According to r2SCAN+rVV10, Y₂Sb (I4/mmm) has a nearest neighbours (Y–Sb) of 3.11 Å and a nearest neighbours (Y–Y) of 3.14 Å. According to r2SCAN, La₂Pd₆Sn (P-3m1) has a nearest neighbours (Pd–Sn) of 2.65 Å and a nearest neighbours (La–Pd) of 3.01 Å. At the r2SCAN+rVV10 level, C₁₅H₂₀Cl₂NRh (P2₁/m) shows a nearest neighbours (H–C) of 1.08 Å, a nearest neighbours (N–C) of 1.34 Å, a nearest neighbours (C–C) of 1.39 Å, a nearest neighbours (N–Rh) of 2.11 Å and a nearest neighbours (Rh–Cl) of 2.43 Å. At the r2SCAN level, Co₄Ni₃ (Immm) shows a nearest neighbours (Co–Co) of 2.42 Å and a nearest neighbours (Ni–Ni) of 2.42 Å. According to r2SCAN, Ni₃Ir₂B₂ (C2/m) has a nearest neighbours (Ni–B) of 2.00 Å and a nearest neighbours (Ir–B) of 2.16 Å. According to r2SCAN+rVV10, Sr₃AuSn₃Bi₂ (P-62m) has a nearest neighbours (Au–Sn) of 2.96 Å, a nearest neighbours (Sr–Au) of 3.27 Å and a nearest neighbours (Sn–Bi) of 3.32 Å. At the r2SCAN level, V₂WAl (P4/mmm) shows a nearest neighbours (V–W) of 2.65 Å and a nearest neighbours (V–Al) of 2.69 Å. According to r2SCAN+U, CaCuF₄ (I4₁/a) has a nearest neighbours (Cu–F) of 1.90 Å and a nearest neighbours (Ca–F) of 2.29 Å. According to r2SCAN, Pt3Sn (P63/mmc) has a nearest neighbours (Pt–Pt) of 2.84 Å and a nearest neighbours (Pt–Sn) of 2.85 Å. At the r2SCAN level, Li2PbNpO6 (R3) shows a nearest neighbours (Li–O) of 1.97 Å, a nearest neighbours (Np–O) of 2.06 Å and a nearest neighbours (Pb–O) of 2.15 Å. At the r2SCAN+rVV10 level, C₁₂H₁₂Cl₂CuN₈O₈ (C2/m) shows a nearest neighbours (N–H) of 1.02 Å, a nearest neighbours (C–H) of 1.08 Å, a nearest neighbours (C–N) of 1.32 Å, a nearest neighbours (C–C) of 1.37 Å, a nearest neighbours (O–Cl) of 1.44 Å and a nearest neighbours (Cu–N) of 1.99 Å. At the r2SCAN+U level, BiVO₃F (P2₁/c) shows a nearest neighbours (V–O) of 1.66 Å, a nearest neighbours (V–F) of 1.99 Å and a nearest neighbours (Bi–O) of 2.14 Å. According to r2SCAN, Y8AuGe5 (I-4) has a nearest neighbours (Y–Ge) of 2.88 Å and a nearest neighbours (Y–Au) of 2.91 Å. According to r2SCAN, Pt₂SnSi₂ (P6₃/mmc) has a nearest neighbours (Pt–Si) of 2.39 Å and a nearest neighbours (Pt–Sn) of 2.78 Å. At the r2SCAN+rVV10 level, Cs₂TlInI₆ (R-3) shows a nearest neighbours (In–I) of 2.92 Å, a nearest neighbours (Tl–I) of 3.32 Å and a nearest neighbours (Cs–I) of 3.87 Å. According to r2SCAN, Sr2Ge2S5 (P21/c) has a nearest neighbours (Ge–S) of 2.18 Å and a nearest neighbours (Sr–S) of 2.97 Å. At the r2SCAN level, MoFeCo6 (P4/mmm) shows a nearest neighbours (Co–Co) of 2.49 Å, a nearest neighbours (Fe–Co) of 2.49 Å and a nearest neighbours (Mo–Co) of 2.52 Å. According to r2SCAN+rVV10, BaIn₄Se₇ (Pmn2₁) has a nearest neighbours (In–Se) of 2.55 Å and a nearest neighbours (Ba–Se) of 3.47 Å. According to r2SCAN, Mg₃Zn (Cmcm) has a nearest neighbours (Mg–Zn) of 2.80 Å. At the r2SCAN level, Y₄N₂S₃ (C2/c) shows a nearest neighbours (Y–N) of 2.20 Å and a nearest neighbours (Y–S) of 2.76 Å. According to r2SCAN, Ca5GaGe2 (I4/mcm) has a nearest neighbours (Ge–Ge) of 2.55 Å, a nearest neighbours (Ca–Ge) of 3.09 Å and a nearest neighbours (Ca–Ga) of 3.30 Å. According to r2SCAN, L21 TmPd₂In has a nearest neighbours (Pd–In) of 2.89 Å and a nearest neighbours (Tm–Pd) of 2.89 Å. According to r2SCAN+rVV10, Y₆RuSb₂ (P-62m) has a nearest neighbours (Y–Ru) of 2.85 Å and a nearest neighbours (Y–Sb) of 3.21 Å. According to r2SCAN, CeEuN₂ (R-3m) has a nearest neighbours (Ce–N) of 2.46 Å and a nearest neighbours (Eu–N) of 2.63 Å.